| compound | symmetry | theory | result |
|---|---|---|---|
| SrGe2O5 | Cmce | DFT-r2SCAN | one-dimensional r.m.s. amplitude of vibration of strontium atoms at 298 K 0.091 Å; one-dimensional r.m.s. amplitude of vibration of germanium atoms at 298 K 0.061 Å; one-dimensional r.m.s. amplitude of vibration of oxygen atoms at 298 K 0.082 Å |
| triclinic CoNa3O3 | P-1, #2 | r2SCAN+U | one-dimensional r.m.s. amplitude of vibration of sodium atoms at 298 K 0.116 Å; one-dimensional r.m.s. amplitude of vibration of cobalt atoms at 298 K 0.085 Å; one-dimensional r.m.s. amplitude of vibration of oxygen atoms at 298 K 0.104 Å |
| tetragonal TaO5As | P4/n, #85 | DFT-r2SCAN | one-dimensional r.m.s. amplitude of vibration of tantalum atoms at 298 K 0.060 Å; one-dimensional r.m.s. amplitude of vibration of arsenic atoms at 298 K 0.067 Å; one-dimensional r.m.s. amplitude of vibration of oxygen atoms at 298 K 0.090 Å |
| orthorhombic Ta4BTe8 | Pbam, #55 | r2SCAN+rVV10 | one-dimensional r.m.s. amplitude of vibration of tantalum atoms at 298 K 0.074 Å; one-dimensional r.m.s. amplitude of vibration of boron atoms at 298 K 0.079 Å; one-dimensional r.m.s. amplitude of vibration of tellurium atoms at 298 K 0.094 Å |